Simulation summary

Task: estimate the r2SCAN+rVV10 with HSE06 band edges result for Pd(001) on top of Ga2O3(01−12) (corundum type).
Answer: electron Schottky barrier 1.81 eV
When Pd on Ga2O3 (β) is measured, the Schottky barrier for electrons is 1.27 eV (single crystal, (010) face, 300 K, internal photoemission).

Task: estimate the r2SCAN+rVV10 result for LiPb(10-11) deposited on MgF2(100) (remark: this method failed a lab check: work of separation).
Answer: ideal work of separation 0.47 J m-2

Q: What does r2SCAN+rVV10 with HSE06 band edges give for Zn3P2(101) grown on trigonal La2O3(0001)?
A: The band offset VBM(Zn3P2) − VBM(La2O3) is 3.07 eV and the band offset CBM(Zn3P2) − CBM(La2O3) is -1.04 eV.

Q: What does r²SCAN give for a-Zr0.8Hf0.2O2 on top of GaN (remark: a learned potential made the glass)?
A: The ρ (insulator) is 6.106 g cm⁻³ and the optical dielectric constant of the insulator is 4.510.

Task: estimate the r2SCAN with HSE06 band edges result for Ag3Sn on 3C-SiC(110) (remark: this method failed its lab check).
Answer: electron Schottky barrier 0.60 eV and hole Schottky barrier 1.62 eV

Q: What does HSE give for GaSb(110) grown on AgAlTe2(110) (remark: not checked against measurements)?
A: The band offset VBM(GaSb) − VBM(AgAlTe2) is 0.82 eV and the band offset CBM(GaSb) − CBM(AgAlTe2) is -0.49 eV.

Q: What does r2SCAN+rVV10 give for Im-3 IrSb3(110) on P31c Si3N4(10-10)?
A: The minimum distance across the interface d_min is 2.10 Å.

Task: estimate the r2SCAN+rVV10 result for Mo(100) deposited on monoclinic HfZrO4(001) [ferroelectric hafnia (100)].
Answer: minimum distance across the interface d_min 1.99 Å and interfacial dipole shift -0.65 eV

Task: estimate the HSE06 + SOC result for MgTe0.5625S0.4375/Mg0.1875Cd0.8125Se on a (001) ZnTe substrate.
Answer: band offset CBM(Cd0.8125Mg0.1875Se) − CBM(MgS0.4375Te0.5625) -1.312 eV, band offset VBM(MgS0.4375Te0.5625) − VBM(Cd0.8125Mg0.1875Se) 0.172 eV, computed band gap of MgTe0.5625S0.4375 2.880 eV and computed band gap of Mg0.1875Cd0.8125Se 1.740 eV

Q: What does HSE06 + SOC give for MgS/Ge0.90625Si0.09375 on a (110) GaAs substrate?
A: The band offset VBM(MgS) − VBM(Si0.09375Ge0.90625) is -3.290 eV, the computed band gap of MgS is 4.532 eV and the computed band gap of Ge0.90625Si0.09375 is 0.745 eV.

Task: estimate the r2SCAN+rVV10 with HSE06 band edges result for Pm-3m HfRu(110) on R3m MoS2(0001) (remark: this method failed a lab check: a barrier's change between two metals on one substrate).
Answer: electron Schottky barrier 0.65 eV and hole Schottky barrier 0.76 eV

Q: What does r²SCAN give for GaAs(110) covered by BeCu?
A: The interface energy E_int is 1.37 J m-2.

Task: estimate the r²SCAN result for a largely disordered V3Sr gate electrode on a-Al2O3, with 7 interfacial O atoms per nm² (remark: a learned potential made the glass; this method failed its lab check).
Answer: metal gate effective work function 2.918 eV

Q: What does r2SCAN+rVV10 give for cubic LaAlO3(110) deposited on c-BN(110)?
A: The ideal work of separation is 1.62 J m-2, the minimum distance across the interface d_min is 1.53 Å and the interfacial dipole shift is -2.02 eV.

Q: What does r2SCAN with HSE06 band edges give for Si(100) covered by Hf5Si3, with interfacial Ti (remark: this method failed its lab check)?
A: The electron Schottky barrier is 0.27 eV and the hole Schottky barrier is 0.85 eV.

Q: What does r2SCAN with HSE06 band edges give for CdZnTe2(001) covered by Tb (remark: this method failed a lab check: a barrier's change between two contacts on one III–V crystal; this method failed a lab check: a barrier's change between two nitrides or other such compounds on Si or Ge; 4f levels left out)?
A: The electron Schottky barrier is 0.09 eV and the hole Schottky barrier is 1.39 eV.

Q: What does r2SCAN+rVV10 with HSE06 band edges give for CuAlS2(103) grown on Y2MoO6(110)?
A: The band offset VBM(CuAlS2) − VBM(Y2MoO6) is 2.22 eV and the band offset CBM(CuAlS2) − CBM(Y2MoO6) is 2.02 eV.

Task: estimate the r2SCAN+rVV10 result for C2/c Y2SiO5(20-1) on phosphorene, which rearranged (remark: this method missed its lab check).
Answer: out-of-plane ε∞ of the film 3.34

Q: What does r²SCAN give for InGaP2(001) covered by V3B2?
A: The interface energy E_int is 0.46 J m-2.

Q: What does r2SCAN with HSE06 band edges give for a largely disordered Be3Zr gate electrode on a-HfO2, with 4.5 interfacial O atoms per nm² (remark: a learned potential made the glass; doubtful)?
A: The hole Schottky barrier is 4.441 eV.

Task: estimate the r2SCAN+rVV10 with HSE06 band edges result for NaMgF3(101) grown on La3TaO7(100).
Answer: band offset VBM(NaMgF3) − VBM(La3TaO7) -3.27 eV and band offset CBM(NaMgF3) − CBM(La3TaO7) 1.41 eV

Task: estimate the r2SCAN+rVV10 result for 4H SiC(11-20) deposited on BeAl2O4(101).
Answer: ideal work of separation 2.01 J m-2, minimum distance across the interface d_min 1.68 Å and interfacial dipole shift 0.32 eV

Task: estimate the r²SCAN result for interfacial germanium impurity on silicon lattice sites, ScSi(010) on Si(001) (0.42×10¹⁴ atoms/cm²) (remark: the Fermi level reaches a band edge; an idealized interface; this method failed its lab check).
Answer: electron barrier change due to interface doping, ΦBn(doped) − ΦBn(clean) 0.00 eV

Task: estimate the r²SCAN result for Er3Si5 on N-terminated diamond(110).
Answer: interface energy E_int 4.54 J m-2